Computed values

tetragonal ZrCrB (#129) by r²SCAN → bulk modulus −V(∂P/∂V) 177 GPa
monoclinic Sr8InSn2 (#12) by r²SCAN → resistivity–mean free path product along the worst axis 129 ×10⁻¹⁶ Ω m², current spin polarization 44 %
monoclinic GaIrCl6 (#5) by r²SCAN+rVV10 → effective mass of electrons at an angle of 4° to [101] 1.6 mₑ, effective mass of electrons along the crystallographic b axis 4.7 mₑ, effective mass of electrons at an angle of 4° to [10−1] 24 mₑ
MgRh6Sb4 (P-6m2) by r²SCAN → minimum rhodium–antimony bond distance d_min 2.55 angstrom, minimum magnesium–antimony bond distance d_min 3.14 angstrom
cubic Cs2LiCeI6 (#225) by r²SCAN+U shifted to the HSE06 gap → long-wavelength refractive index 1.80, high-frequency dielectric constant 3.23, n(589 nm) 1.84, Abbe number 31, optical absorption edge at 1 μm⁻¹ (direct transitions only) 4.55 eV, calculated offset of the absorption onset above the band gap 0.51 eV
monoclinic La2CuPN (#11) by r²SCAN → mean net atomic charge of La from Bader analysis 1.60 e, mean net atomic charge of Cu from Bader analysis -0.02 e, mean net atomic charge of P from Bader analysis -1.47 e, mean net atomic charge of N from Bader analysis -1.70 e
orthorhombic Ba2Au5Al5 (#38) by r²SCAN → DOS at the Fermi level 0.31 per eV per atom
hollandite TiO2 (I4/m) by r²SCAN → m_e* (∥ ab) 1.9 mₑ, electron effective mass along the c axis 1.9 mₑ; vs expt.: TiO2 (anatase, I41/amd): electron mass 1 m_e (approximate)